First-principles data

Compound, Symmetry, Case, Theory, Remark, Result
trigonal CuTaNbS4, P3m1, -, r2SCAN+rVV10, -, monolayer thickness t (top to bottom atomic plane) 9.62 Å; monolayer strain on release from the crystal 0.0 %; interlayer spacing in the crystal 12.67 Å; shortest interlayer contact distance d_min 3.61 Å
orthorhombic chromium antimony triselenide (CrSbSe3), Pnma, -, r2SCAN+rVV10, -, V/N 23.5 Å^3/atom
α-strontium phosphate, R-3m, O interstitial, r2SCAN with HSE06 band edges, further charges may be stable, (+/2+) defect level above the top of the valence band 0.31 eV; (+/2+) defect level below the bottom of the conduction band 7.13 eV; (0/+) defect level above the top of the valence band 1.32 eV; (0/+) defect level below the bottom of the conduction band 6.12 eV; (2-/0) defect level above the top of the valence band 3.40 eV; (2-/0) defect level below the bottom of the conduction band 4.04 eV
tetragonal AgCuCdSiS4, I-4, "Li dopant on a Cd site, at the defect's most favorable μ limit", r2SCAN with HSE06 band edges, -, formation energy at the VBM for charge state 0 0.94 eV; formation energy at the VBM for charge state -1 1.09 eV